First-principles data

- 4H-SiC (space group P63mc), Al on Si's site next to a vacancy of C, 4H polytype, charge -2, spin 1/2, on the hexagonal site of Si and the quasi-cubic site of C, about Cs symmetry, nucleus: C with 4 Si at 1.85 to 1.90 Å, 1.9 Å from the atom with the most spin, mean of 2 alike: PBEsol on HSE06 geometries isotropic ¹³C hyperfine coupling constant 5.53 MHz, axial component b of the carbon-13 hyperfine tensor (A∥ = a + 2b) 1.62 MHz, ∫(ρ↑ − ρ↓) dV over the atom's Voronoi cell 0.017 electrons
- C (space group Fd-3m), F on C's site, charge -2, spin 1/2, about Cs symmetry, nucleus: C with 4 C at 1.53 to 1.55 Å, 3.7 Å from the atom with the most spin: DD-PBE0 on HSE06 geometries isotropic ¹³C hyperfine coupling constant 12.9 MHz, axial component b of the carbon-13 hyperfine tensor (A∥ = a + 2b) 0.81 MHz, ∫(ρ↑ − ρ↓) dV over the atom's Voronoi cell 0.006 electrons
- low quartz (SiO<sub>2</sub>), C<sub>Si</sub>-H<sub>i</sub> associate, charge 0, spin 1/2, about C1 symmetry, nucleus: C with 3 O at 1.33 to 1.38 Å, part of the defect and with the most spin: DD-PBE0 on HSE06 geometries (remark: this charge is never the stable one) isotropic ¹³C hyperfine coupling constant 501 MHz, axial component b of the carbon-13 hyperfine tensor (A∥ = a + 2b) 73.3 MHz, ∫(ρ↑ − ρ↓) dV over the atom's Voronoi cell 0.691 electrons
- monoclinic ZrO<sub>2</sub>, C<sub>i</sub>, charge +1, spin 1/2, about C1 symmetry, nucleus: C with 2 O at 1.40 Å and 2 Zr at 2.34 to 2.39 Å, part of the defect and with the most spin: PBEsol on HSE06 geometries (remark: this charge is never the stable one) isotropic ¹³C hyperfine coupling constant 78.8 MHz, axial component b of the carbon-13 hyperfine tensor (A∥ = a + 2b) 52.6 MHz, ∫(ρ↑ − ρ↓) dV over the atom's Voronoi cell 0.493 electrons